Calculated properties

1. fluorine atom adsorbed on the Si/Ti termination of Ti<sub>5</sub>Si<sub>3</sub>(0001), 2.1 F/nm², most stable site: rev-vdW-DF2 (remark: not fully relaxed) maximal displacement magnitude among host atoms 0.14 Å, strain energy in the host matrix 0.17 eV
2. MoO<sub>2</sub>Br<sub>2</sub>* → MoOBr<sub>2</sub>* + O* on Mo-precovered, Si-terminated tetragonal MoSi<sub>2</sub>(112) (19.4 Mo/nm²), simulation cell of 1.24 nm² in the surface plane: r²SCAN+rVV10//rev-vdW-DF2 (remark: the same calculation in rev-vdW-DF2 missed its lab check on clean surfaces' barriers; the barrier may be far too high, as the path may not begin at the reactant's lowest pose) TS energy vs. gas-phase reactant -7.17 eV
3. α-quartz SiO2(0001) with 9.7 geminal silanols per nm², band of the symmetric C-H stretch of CH3 bonded to Si (3 modes per cell) at the reacting site after the step O-H* + SiMe3(NMe2) → O-SiMe3* + HNMe2, 1.4 nm² cell: r²SCAN+rVV10 (remark: such values missed their lab check in r2SCAN+rVV10; the product may have lower forms) intensity-weighted harmonic frequency ΣI_iω_i/ΣI_i 3015 cm-1, anharmonicity-corrected wavenumber (Morse model) 2888 cm-1, ω<sub>harm</sub> (D in place of H) 2167 cm-1
4. Ge DB with Ge_2O backbonding near the Al<sub>2</sub>O<sub>3</sub>/Ge(001) interface, 0.3 Å into the Ge from interface 2, the lower (001) face of Ge against Al2O3, total charge 0, reaction: Ge-H + H′2 → Ge-H′ + HH′: RPBE (remark: one path at one site in one model; more than one step, with one saddle converged; not checked against measurements) forward barrier height 1.55 eV, back-reaction barrier, E<sub>b</sub>,rev 1.55 eV
5. gaseous P(OEt)3, name: triethoxyphosphine: G0W0@ωB97X-D3(BJ)//ωB97X-D3(BJ) vertical ionization energy from occupied level 1 (counted from the HOMO, degenerate levels as one) 9.1 eV, vertical ionization energy from occupied level 2 (counted from the HOMO, degenerate levels as one) 10.6 eV, vertical ionization energy from occupied level 3 (counted from the HOMO, degenerate levels as one) 11.0 eV, vertical ionization energy from occupied level 4 (counted from the HOMO, degenerate levels as one) 11.3 eV, vertical ionization energy from occupied level 5 (counted from the HOMO, degenerate levels as one) 11.8 eV, vertical ionization energy from occupied level 6 (counted from the HOMO, degenerate levels as one) 12.2 eV
6. Mo (molybdenum) [No. 229], decohesion at a (100) layer of aluminum atoms substituting for molybdenum, 1 Al per 4 primitive in-plane unit cells (planar density 2.52 × 10¹⁴ cm⁻²), electrically neutral cell, cleaved between layers initially 1.58 Å apart, Al on the relaxed fracture surface: DFT (r2SCAN) (remark: r2SCAN probably overstates the clean faces' magnetism) workfunction (of the face with Al) 3.79 eV
7. amorphous In<sub>3</sub>GaZn<sub>2</sub>O<sub>8</sub> with an amorphous Al<sub>2</sub>O<sub>3</sub> overlayer, O atom (bonded to 1 Al at 1.86 Å and 2 In at 2.02 to 2.15 Å; 4.6 Å from the defect's centre; 0.6 Å into the amorphous In3GaZn2O8 from the interface) at an O vacancy (charge 0; 1.2 Å into the amorphous Al2O3 from the interface) in a stack: PBEsol ΔSCF on HSE06 geometries (remark: atoms' shifts narrowly missed their lab check; one small model of the interface) O 1s binding energy shift with respect to the same atom without the defect -0.02 eV, O 1s initial-state shift referenced to the same atom without the defect -0.02 eV, final-state contribution to the O 1s core-level shift relative to the same atom without the defect 0.00 eV
8. amorphous HfO2 on monolayer WS2, Hf atom (bonded to 1 F at 1.91 Å and 6 O at 2.00 to 2.70 Å; bonded to the added F; 3.2 Å into the amorphous HfO2 from the interface) at an O dangling bond (backed by one Hf) with F in place of the O (charge 0; 1.5 Å into the amorphous HfO2 from the interface) in a stack: PBEsol ΔSCF on HSE06+D3(BJ) geometries (remark: atoms' shifts narrowly missed their lab check; one small model of the interface; the frozen core made Hf's shifts 21% too large in test molecules) Hf 4f chemical shift from the average binding energy in the bulk-like region of the amorphous HfO<sub>2</sub> in the absence of the defect 0.27 eV, ΔE<sub>init</sub>(Hf 4f) relative to the mean binding energy inside defect-free a-HfO<sub>2</sub> 0.11 eV, screening contribution to the Hf 4f binding-energy shift with respect to the average inside the a-HfO<sub>2</sub> without the defect 0.16 eV
9. amorphous In-Ga-Zn oxide (In:Ga:Zn = 2:3:1), Ga atom (bonded to 6 O; to 5 O without the defect; 2.48 Å from the defect) at an O vacancy holding two H (charge +2; as one H on metal and a hydroxyl; the missing O was bonded to 2 In and 2 Ga; nearest metals Ga at 1.9 Å, Ga at 2.4 Å, In at 2.5 Å, In at 3.0 Å and In at 3.4 Å): HSE06 on r²SCAN geometries (remark: such values missed their lab check; a learned potential made the glass) gallium-71 quadrupolar coupling C_Q -10.5 MHz
10. amorphous indium gallium zinc oxide with an atomic ratio of In:Ga:Zn = 1:1:2, H atom (neighbours Zn at 1.63 Å (which has 2 O), Ga at 1.77 Å (4 O); nearest O at 2.38 and 2.54 Å) at an O vacancy with one H 2.1 Å away (charge 0; as H on metal; the missing O was bonded to 1 In, 1 Ga and 2 Zn; the metals nearest to the vacant site are Zn at 1.6 Å, Zn at 1.9 Å, In at 2.2 Å, Ga at 3.0 Å and Ga at 3.5 Å): DFT (r2SCAN) (remark: not checked against measurements; a learned potential made the glass; it may ionize in a larger cell; this form is never the stable one in HSE06) isotropic ¹H HFCC 92.5 MHz, ¹H hyperfine coupling tensor principal component (smallest in magnitude) 89.7 MHz, ¹H hyperfine coupling tensor principal component (intermediate in magnitude) 90.1 MHz, principal value of A(¹H) with the largest magnitude 97.8 MHz
11. amorphous ternary oxide containing gallium and zinc in a mole ratio of 2 to 1, Zn atom (with a share of the trapped electrons; neighbours O at 1.99, 2.03 and 2.10 Å; nearest metal Ga at 2.46 Å; 1.85 Å from the defect) at an O vacancy with one H 2.2 Å away (charge -1; as H on metal; the missing O was bonded to 2 Ga and 1 Zn; the metals nearest to the vacant site are Ga at 1.2 Å, Zn at 1.9 Å, Ga at 2.4 Å, Ga at 2.7 Å and Zn at 3.1 Å): DFT (r2SCAN) (remark: a learned potential made the glass; metals trap two of the electrons) additional s electron count in the atom's sphere compared with its defect-free value 0.07
12. gas-phase protolysis Ti(N(CH3)2)4 + CH3CH(CH3)OH → Ti(CH3CH(CH3)O)(N(CH3)2)3 + HN(CH3)2: PW6B95-D3(BJ)//ωB97X-D3(BJ) (remark: the same calculation in ωB97M-V missed its lab check on activation energies) ΔH‡(298 K) relative to separated reactants on the singlet surface -10.1 kJ mol⁻¹
13. Si–N bond cleavage in SiF<sub>3</sub>-NHSi(CH<sub>3</sub>)<sub>3</sub> (a cluster model of SiCN) by H<sub>3</sub>PO<sub>4</sub> in aqueous solution, associative pathway, 3 additional explicit waters, etchant concentration 1 mol/L: PBE0-D3(BJ)/SMD//B3LYP-D4 (remark: this method missed its lab check; no saddle was found, so a constrained structure stands in for it) ΔG of TS5 (Si–N cleavage) vs. separated reactants at 25 °C 31.8 kJ mol⁻¹
14. AlN (aluminum nitride), lithium atom occupying an aluminum lattice site paired with a boron atom occupying an aluminum lattice site (Li<sub>Al</sub>–B<sub>Al</sub>), charge -1, spin 1/2, about C1 symmetry, nucleus: Al with 4 N at 1.86 to 1.96 Å, 1.96 Å from the atom with the most spin: hybrid DFT (HSE06) (remark: the isotropic part lacks core polarization) smallest-magnitude principal component of A(²⁷Al) -21.7 MHz, intermediate-magnitude principal component of A(²⁷Al) -24.4 MHz, aluminum-27 A-tensor principal value with the largest magnitude -25.2 MHz
15. single lead adatom supported on monolayer ZrS<sub>2</sub> in the 1T phase: rev-vdW-DF2 (remark: the same calculation in r2SCAN+rVV10 missed its lab check on metal adatoms) adsorption energy relative to the free atom (negative = bound) -2.677 eV
16. Ru (ruthenium) [No. 194], defect pair of aluminum and off-center fluorine, each replacing one ruthenium atom,, supercell size: 96 sites: DFT (r2SCAN) distance between the aluminum and fluorine atoms in the most energetically favorable arrangement found 1.86 Å